Calculated properties

TiAl3-type Ni3Ta
functional: vdW-DF2
remark: doubtful: it includes the strain energy of another functional's geometry
formation energy: -0.3 eV per atom

GeSi (Pmma, No. 51), -1.5% biaxial (001) strain at constant perpendicular cell length
functional: r²SCAN
mean distance to the nearest neighbour: 2.361 Å
shortest distance from Si to its first shell of neighbours: 2.345 Å
longest distance from Si to its first shell of neighbours: 2.377 Å